Calculated properties

(11-20) Au2GeSb surface (space group No. 166), t_film = 7.9 Å / r2SCAN+SOC / work function Φ: 4.71 eV
(110) Mg2TiAu3 surface (space group No. 123), t_film = 6.7 Å / HSE06 hybrid DFT / work function Φ: 4.00 eV
(001) bcc Ta surface, t_film = 11.5 Å / SCAN+rVV10 / work function Φ: 3.89 eV; vs expt.: work function = 4.15 eV (single crystal, (001) face)
(11-20) Ti4AuZnC2 surface (space group No. 187), t_film = 7.6 Å / HISS / work function Φ: 3.49 eV
(100) TiMo surface (space group No. 59), t_film = 11.1 Å / HISS / work function Φ: 4.54 eV
Hf2TaS3Te3, Te-site Sb (Sb(Te)) (site 2 of 3) in a sheet, substitution level 1/9 / DFT (PBEsol) / work function Φ: 4.66 eV
AuAg8 (space group I4/mmm), (110) surface, 12.2 Å film / r2SCAN+SOC / work function Φ: 4.23 eV
(10-10) Ti3Co2Cu3 surface (space group No. 189), t_film = 11.2 Å / DFT (PBEsol) / work function Φ: 3.97 eV
(100) SrMgHfPt2 surface (space group No. 119), t_film = 8.7 Å / DFT (PBEsol) / work function Φ: 3.43 eV
(11-20) Pd3AuSn6 surface (space group No. 166), t_film = 8.8 Å / DFT (PBEsol) / work function Φ: 4.49 eV
(010) LiO3 surface (space group No. 44), t_film = 9.9 Å / HISS / work function Φ: 7.14 eV
InGa3 (space group I4/mmm), (100) surface, 10.2 Å film / HISS / work function Φ: 4.23 eV